First-principles data

Task: estimate the r²SCAN on r²SCAN+rVV10 geometries result for a free-standing (101) slab of tetragonal (P42/nmc) ZrO2 with 6 cation layers (indexed on a 3.6 × 3.6 × 5.2 Å cell, with 2 H2O taken up on each face, doped with 2 La for Zr and 1 O vacancy per 45 Å² cell, dopants in the outermost cation layer) (remark: not checked against measurements; includes a lasting rearrangement of the host; sensitive to the arrangement of H).
Answer: doping-induced shift of the dopant-side vacuum level relative to the far-side vacuum level -0.59 eV

Task: estimate the LDA on r²SCAN+rVV10 geometries result for a freestanding (111)-oriented ZrO2 thin film 6 cation layers thick, cut from the ferroelectric orthorhombic Pca2_1 phase (polar axis c, with 1 × (OH⁻ added on the positive face and H⁺ added on the negative face), doped with 2 N for O and 1 O vacancy per 46 Å² cell, dopants in the outermost cation layer at the polarization's positive face) (remark: not checked against measurements; includes a lasting rearrangement of the host; sensitive to the arrangement of H).
Answer: E_vac offset change vs. undoped film (P+ face minus P− face) -0.25 eV

Task: estimate the PBEsol on r²SCAN+rVV10 geometries result for a freestanding (111)-oriented HfO2 thin film 6 cation layers thick, cut from the ferroelectric orthorhombic Pca2_1 phase (polar axis c, with 1 × (OH⁻ added on the positive face and H⁺ added on the negative face), doped with 1 Si for Hf per 45 Å² cell, dopants in the middle layers) (remark: not checked against measurements; sensitive to the arrangement of H; its sign can depend on which middle layer the dopants took).
Answer: E_vac offset change vs. undoped film (P+ face minus P− face) 0.32 eV

Q: What does r²SCAN+rVV10 give for a freestanding Hf0.5Zr0.5O2 membrane with (-111) faces and 6 cation layers, derived from the monoclinic P21/c polymorph (Hf and Zr in alternate planes, with 2 H2O taken up on each face, doped with 2 Gd for Hf and 1 O vacancy per 44 Å² cell, dopants in the middle layers) (remark: not checked against measurements; sensitive to the arrangement of H; its sign can depend on which middle layer the dopants took)?
A: The doping-induced change in the vacuum-level step (face with the higher undoped vacuum level minus face with the lower) is 0.46 eV.